Calculated properties

r2SCAN+U shifted to the HSE06 gap predicts that Co2Ta2O7 (C2/m) has a direct optical absorption onset E_onset at 1 μm⁻¹ of 4.60 eV, a computed absorption onset energy minus bandgap of 0.34 eV, a direct optical absorption onset E_onset at 10 μm⁻¹ of 5.12 eV, an α at 589 nm (direct transitions only) of 0.00 per μm and a η_max of an ideal 0.5 μm thick solar cell (direct transitions only) of 0.0 %. r²SCAN gives Sc2AsP (P4/mmm) a free-carrier plasma energy without interband screening of 2.45 eV, a minimum principal-axis bare plasma energy ħω_p,min of 2.39 eV, a first (lowest) plasmon energy of 0.64 eV, an optical transparency window width ΔE above the plasmon of 0.00 eV, a total solar absorptance of an opaque surface of 58 % and a luminous transmittance T_lum for a 10 nm thin film of 32 %. r²SCAN gives PrNiP (P63/mmc) a Pr 5d orbital occupancy per atom of 2.2, a Pr 5d-band center vs. E_F (occupied states) of -2.73 eV, a Ni 3d orbital occupancy per atom of 8.9, a Ni 3d-band center vs. E_F (occupied states) of -1.88 eV, a P 3p orbital occupancy per atom of 3.9 and a P 3p-band center vs. E_F (occupied states) of -3.60 eV. r2SCAN+rVV10 shifted to the HSE06 gap gives GaBr2 (Pnna) a static index of refraction (electronic only) of 2.03, an electronic dielectric constant of 4.12, an index of refraction at 589 nm of 2.10, a long-wavelength birefringence of 0.040, a refractive-index anisotropy at 589 nm of 0.044 and an Abbe no. of 19.